Crystal	Case	Theory	Remark	Length of the breaking F-Si bond in the transition state [Å]	Imaginary frequency of the transition state (magnitude, rigid slab) [1/cm]	net QTAIM charge on the adsorbate in the transition state [e]	ZPVE correction to the forward barrier height [eV]
the reaction SiF4* → SiF3* + F* on Ru/Si-terminated CsCl-type RuSi(110) precovered with 12.3 F per nm²	0.97 nm² cell	rev-vdW-DF2	the layer has a lower arrangement that the search missed; the surface itself rearranges; counts from the reactant's rearranged layer; may include a further rebuilding of the surface	1.88	151	-0.45	-0.04